Computed values

a mean-field microkinetic model on optB88-vdW//rev-vdW-DF2 (worse than guessing on published processes) run on molybdenum thermal ALD on the Mo(110) surface by alternating MoO2Br2 and (CH3)3CNH2 pulses, doses: 10 Pa for 2 s then 100 Pa for 10 s, with 5 s purges (remark: this model missed its lab check; saturation is unsure, as dense layers rebuild the surface; no growth of Mo; that may be false, as this functional puts deposition too far uphill) finished: net GPC (Mo, 100 °C) = 0.00 atoms/nm², net GPC (Mo, 200 °C) = 0.00 atoms/nm², net GPC (Mo, 300 °C) = 0.00 atoms/nm²